DFT results

Task: estimate the r²SCAN result for the zirconium iridium arsenide ZrIrAs (P63mc).
Answer: density 10.52 g/cm³ and cohesive energy 6.24 eV/atom

Task: estimate the HSE06 result for the barium strontium vanadium oxide Ba6Sr4V6O25 (P3).
Answer: computed least direct gap 3.84 eV

Q: What does r²SCAN give for a (010) slab of W-Ni-Rh-Ir compound W4Ni2Rh3Ir7 (Pm) (no spin)?
A: The surface energy is 2.74 J/m².

Q: What does r²SCAN give for the hafnium zirconium nitride Hf2ZrN4 (I-42d)?
A: The formation energy is -1.77 eV per atom.

Task: estimate the r²SCAN result for La9C48O8 (P-3m1).
Answer: bulk modulus 120 GPa

Q: What does r2SCAN+rVV10 give for the tin selenide Sn3Se4 (R-3m)?
A: The magnetic moment is 0.00 μB per atom.

Q: What does r2SCAN+rVV10 give for the cesium copper tin oxide CsCuSnO3 (Cmcm)?
A: The volume is 20.2 Å³ per atom.

Task: estimate the r²SCAN result for a (0001) slab of ordered Ba1.5Sr0.5Ge (P-62m).
Answer: surface energy 0.50 J/m²

Q: What does GGA-PBEsol give for NbMoAs2S4 (P21/c)?
A: The shear modulus is 30 GPa and the Young's modulus is 74 GPa.

Q: What does r2SCAN+U+rVV10 give for CrICl (Cm)?
A: The exfoliation energy is 13.1 meV/Å².

Task: estimate the the RPA on formation and cohesion (on r2SCAN's orbitals) result for the magnesium hafnium arsenide MgHfAs2 (I41/amd).
Answer: cohesive energy by the RPA 4.16 eV per atom

Q: What does r²SCAN give for the neodymium actinium copper oxide Nd3AcCu4O12 (Im-3)?
A: The bulk modulus is 178 GPa.

Q: What does r2SCAN+rVV10 give for LiSr2SiCl (P63/mmc)?
A: The mean surface energy of the equilibrium shape is 0.57 J/m², the share of the equilibrium shape on its main form of face is 37 %, the flatness of the equilibrium shape is 1.55, the elongation of the equilibrium shape is 1, the sphericity of the equilibrium shape is 0.90 and the formation energy of a 5 nm particle is -1.055 eV per atom.

Task: estimate the r2SCAN+rVV10 result for the (110) surface of BaAg2GeS4 (Ama2).
Answer: surface energy 0.66 J/m²

Q: What does r2SCAN+rVV10 give for Os2TiSi (Fm-3m)?
A: The density is 14.11 g/cm³, the energy above competing phases is -75 meV/atom and the cohesive energy is 7.44 eV/atom.

Task: estimate the r²SCAN result for BiBO3 (P21/c).
Answer: density 6.78 g/cm³, energy above competing phases 0 meV/atom and cohesive energy 5.38 eV/atom